DFT results

compound & space group & system & functional & remark & result \\
\hline
2H-Au & - & substitutional Cu (Cu_{Au}), 1 out of 36 & optB86b-vdW & doubtful & density of states within about 0.4 eV of the Fermi energy 0.323 states/eV per atom \\
Hf2TaGe6 & C222 & neutral Ge vacancy defect (Vac_{Ge}) (next to 5 Ge, 4 Hf and 1 Ta), calculated in a cell of 36 atoms & optPBE-vdW & - & density of states within about 0.4 eV of the Fermi energy 0.392 states/eV per atom \\
In9Ga2Sn & Pmmm & neutral Ga vacancy defect (Vac_{Ga}), pure-element reservoirs, 24-atom supercell & r2SCAN+SOC & doubtful: it includes the strain energy of another functional's geometry & formation energy E_f -0.2 eV \\
Zr3MoW & Cmcm & - & DFT-HSE06 & - & density of states within about 0.4 eV of the Fermi energy 1.085 states/eV per atom \\
(010)-oriented InAlTe3 surface & P21/c & 4.1 Å thick & DFT-HSE06 & - & electron affinity 3.4 eV \\
Rb3NaW2O8 & P-3m1 & H substituting for O (2-fold site), 1 in 16 & DFT-r2SCAN & - & lattice parameter along the a axis 6.183 angstrom; c lattice constant 7.854 angstrom; mean separation between the doped site and its nearest neighbour (NN) 1.795 angstrom; volume change per atom 0.780 % \\
HfMoSb & I4/mmm & - & DFT-HSE06 & - & density of states within about 0.4 eV of the Fermi energy 0.182 states/eV per atom; arithmetic mean of the Voigt and Reuss shear moduli 49.06 GPa; E_Hill 128.2 GPa; single-crystal elastic constant C11 203.2 GPa; single-crystal elastic constant C12 22.91 GPa; single-crystal elastic constant C13 80.96 GPa \\
MoPd3 & I4/mmm & (100) surface, 3.8 Å film & DFT-HSE06 & doubtful: it includes the strain energy of another functional's geometry & surface energy σ 1.9 J m⁻² \\
LaRhP & P63/mmc & - & DFT-HSE06 & - & density of states within about 0.2 eV of the Fermi energy 0.509 states/eV per atom \\
CsCl-type RhIn & Pm-3m & Nb substituting for Rh, 1 in 16 & WC & - & density of states within about 0.4 eV of the Fermi energy 0.521 states/eV per atom \\
TiMo2Se6 & P3m1 & - & r2SCAN+rVV10 & - & lattice parameter along the a axis 3.364 angstrom; c lattice constant 19.34 angstrom \\
Hf4Se7Te & P3m1 & neutral Hf vacancy (site 3 of 4), 36-atom cell & r2SCAN+D3(BJ) & - & average outward displacement of the defect's nearest neighbors -0.099 angstrom; greatest distance moved by any host atom 0.126 angstrom \\
(110)-oriented ordered PbSnS1.5Se0.5 surface & P4mm & 5.9 Å thick & DFT (LDA) & - & electron affinity 3.3 eV \\
(10-11)-oriented Pd2Sn4Sb surface & R-3m & 7.7 Å thick & DFT-PBEsol & - & WF 4.2 eV \\
(100)-oriented ZrPd3 surface & I4/mmm & 7.9 Å thick & DFT-HSE06 & - & calculated energy gap 0.0 eV \\
(110)-oriented WPt3Cu2 surface & P4/mmm & 5.9 Å thick & DFT-r2SCAN & - & ⟨dNN⟩ 2.631 angstrom; film thickness t from the outermost nuclear positions 4.034 angstrom; shortest interatomic contact 2.600 angstrom \\
Ti2Ta2Zn & Fmmm & (100) surface, 3.5 Å film & DFT-HSE06 & doubtful & density of states within about 0.2 eV of the Fermi energy 0.878 states/eV per atom \\
TaOsSb & - & slab model of the (110) surface, ~13 Å thick, indexed on the ordered crystal's axes, outermost Sb replaced by P & DFT-HSE06 & doubtful & WF 4.2 eV \\
(110)-oriented La3Pt3P2 surface & Cmcm & 7.8 Å thick & DFT-r2SCAN & - & density of states within about 0.2 eV of the Fermi energy 0.573 states/eV per atom \\
LaBiTe & P4/nmm & substitutional P on the Te site (P_{Te}), 1 out of 8 & DFT-PBEsol & - & calculated occupied-unoccupied gap 0.000 eV \\
(100)-oriented TiTa surface & Cmmm & 6.9 Å thick & r2SCAN+SOC & doubtful: it includes the strain energy of another functional's geometry & surface energy σ 2.3 J m⁻² \\
Cd5B3O9Cl & Cm & neutral Cd vacancy defect (Vac_{Cd}) (next to 2 Cl and 4 O), calculated in a cell of 36 atoms & DFT-r2SCAN & - & M_tot per cell 2 Bohr magnetons; highest spin magnetic moment among all atomic sites 0.137 Bohr magnetons \\
Mg2Cd3HgS6 & Cm & neutral S vacancy defect (Vac_{S}) (next to 3 Cd and 1 Mg), calculated in a cell of 36 atoms & DFT-HSE06 & - & calculated maximum bandgap in the neighbourhood of the Fermi energy 2.211 eV; calculated occupied-unoccupied gap 2.211 eV \\
La8Ir3 & R-3 & (0001) surface, 8.1 Å film & BLYP & - & density of states within about 0.2 eV of the Fermi energy 1.057 states/eV per atom \\